Computed values

RPBE//r²SCAN+rVV10 run on hydroxylated (0001) slab of hexagonal La2O3 bearing 10.0 OH per square nanometer of surface, reaction O-AlMe(OiPr)* + H2O → O-Al(OH)(OiPr)* + CH4 (co-reactant's ligand exchange; following O-H* + AlMe2(OiPr) → O-AlMe(OiPr)* + CH4; the grafted Al is bonded to one O and one OH of the surface), 1.20 nm² cell (remark: r2SCAN+rVV10 missed its lab check on barriers) finished: forward reaction barrier from the adsorbed state = 1.11 eV, ETS relative to separated reactants = 0.98 eV, reverse activation barrier measured from the adsorbed final state = 2.48 eV
ωB97M-V//r²SCAN+rVV10 run on β-Si3N4(0001) surface with 6.0 NH2/nm² and 6.0 NH/nm², reaction N-SiH2Cl* + NH3 + NH3 → N-SiH2(NH2)* + NH3·HCl (co-reactant's ligand exchange; following N-H* + SiH2Cl2 → N-SiH2Cl* + HCl; the grafted Si is bonded to one NH of the surface), 1.50 nm² cell (remark: r2SCAN+rVV10 missed its lab check on barriers) finished: forward barrier, highest climb from a minimum to a saddle point = 0.37 eV, ETS relative to separated reactants = -0.24 eV, Ea,rev (largest minimum-to-saddle rise) = 0.23 eV